Calculated properties

Crystal	Space group	System	Functional	Remark	Result
PbGa2O4	Ama2	-	HSE06 with spin-orbit coupling where it matters, at 300 K	-	density-of-states mass of the electrons in HSE06 2.03 mₑ
CeRu4As12	Im-3, no. 204	-	r2SCAN	-	density 7.73 g/cm³; energy above competing phases -23 meV/atom; cohesive energy 4.29 eV/atom; states at Fermi level 0.05 per eV per atom
SrTeO4	Pbcn, no. 60	-	G0W0 with the Bethe-Salpeter equation (from r²SCAN)	-	computed optical gap by G0W0 and the Bethe-Salpeter equation 4.47 eV; energy of the lowest direct exciton by G0W0 and the Bethe-Salpeter equation 4.48 eV; binding energy of the lowest singlet exciton on G0W0's levels 0.93 eV
Mn3FeGe2	Amm2	-	r2SCAN	-	volume 13.9 Å³ per atom
MgGaO(BO3)	Pnma, no. 62	-	r²SCAN, of the electrons alone, at long wavelengths	-	birefringence 0.038; refractive index 1.775
PrPd2Ga(001) surface	Pnma, no. 62	-	r2SCAN	-	work function 3.35 eV
La3FeO6	Cmc21, no. 36	-	r²SCAN+U, for one domain at 0 K	-	size of the longitudinal piezoelectric coefficient d along c 1.0 pC/N
InNbS2	P-6m2, no. 187	-	r²SCAN+rVV10	-	density 5.72 g/cm³; energy above competing phases 31 meV/atom; cohesive energy 4.90 eV/atom; states at Fermi level 0.32 per eV per atom
Ag2FeI4	I-42m, no. 121	-	r2SCAN	-	density 4.95 g/cm³; energy above competing phases 27 meV/atom; cohesive energy 2.52 eV/atom
CsTlHg2Se4(011) surface	I222, no. 23	-	r2SCAN	-	surface energy 0.17 J/m²
Ba2Te3	P-1, no. 2	-	r2SCAN	-	highest vibration at Γ, without the longitudinal shift 113 cm⁻¹; scattering efficiency of the strongest Raman line between 120 and 400 cm⁻¹ 0.0 10⁻⁹ per cm and steradian; scattering efficiency of all the Raman lines between 120 and 400 cm⁻¹, longitudinal ones aside 0.0 10⁻⁹ per cm and steradian
CdBiSb	P1, no. 1	-	r²SCAN+rVV10	-	net moment 0.00 μB per atom
Ba2AgScO4	P4/mmm, no. 123	-	HSE06	-	computed least direct gap 3.35 eV; density 5.71 g/cm³; energy above competing phases -28 meV/atom
LuGaN2	Pna21, no. 33	-	HSE06	-	energy of formation -1.03 eV per atom
ZrSn4O10	P-1, no. 2	-	TASK	-	computed excess of the least direct gap over the band gap in TASK 0.00 eV
TiSnO4	I41/amd, no. 141	-	HSE06	-	computed band gap 3.99 eV
Al2SiSe	I-42d	-	strained cells' stresses (r²SCAN)	-	longitudinal modulus, as AMSET was given it 114 GPa
Pr2O2S	P-3m1	-	HSE06	4f levels left out	computed band gap 3.93 eV
ordered CdTe0.25S0.75	R3m, no. 160	-	HSE06	-	computed least direct gap 0.67 eV; density 5.04 g/cm³; energy above competing phases 41 meV/atom
α-Cu3V2O8	P-1, no. 2	temperature: 300	PBEsol	-	share of the heat-carrying phonons' scattering that is by four-phonon collisions at 300 K by the Boltzmann equation in PBEsol 25.5 %; free path beyond which half of the heat is carried at 300 K by the Boltzmann equation in PBEsol 3.7 nm
CaAl2Ge2	P-3m1, no. 164	-	r2SCAN	-	shear modulus 48 GPa; Young's modulus 115 GPa
Pt5ZnAs	P4/mmm, no. 123	-	r2SCAN	-	depth of absorption at 30.4 nm by TDDFT 11.3 nm; depth of absorption at 58.4 nm by TDDFT 5.9 nm; reflectance at 30.4 nm by TDDFT 2.02 %; reflectance at 58.4 nm by TDDFT 17.0 %
ScVB4(10-13) surface	P6/mmm, no. 191	-	r2SCAN	-	work function 3.97 eV
Zr4CN	Imma, no. 74	-	r2SCAN	-	energy of formation -1.03 eV per atom